DFT results

Within DFT-LDA, Ge4S2SeTe (Pm) is found to have a theoretical electronic band gap of 0.6 eV.
ordered Hf0.5Zr0.5O2 (I4_1/a, No. 88) was studied in GLLB-SC, where its theoretical electronic band gap equals 7.4 eV.